Formula & Space group & Case & Method & Formation energy [eV/atom] \\
\hline
tetragonal rubidium copper mercury phosphide (RbCu$_{4}$HgP$_{2}$) & I4/mmm, #139 & - & DFT (r2SCAN) & 0.0 \\
PaFeC2 & Amm2 & - & DFT (r2SCAN) & -0.2 \\
BeIn2F4 & P21/c & no spin & DFT (r2SCAN) & -2.6 \\
orthorhombic lithium copper sulfide (Li$_{3}$CuS$_{2}$) & Ibam, #72 & - & r²SCAN+rVV10 & -1.2 \\
monoclinic NbS$_{3}$Se$_{3}$Ti & Pm, #6 & - & optB88-vdW & -0.9 \\
orthorhombic K-Tl-Pb compound KTlPb & Imma, #74 & - & r²SCAN+rVV10 & -0.2 \\
triclinic Cs$_{2}$Ge$_{2}$Hg$_{3}$S$_{8}$ & P$\bar{1}$, #2 & - & r²SCAN+rVV10 & -0.7 \\
RhTe3 & Pnnm & - & r²SCAN+D4 & -0.3 \\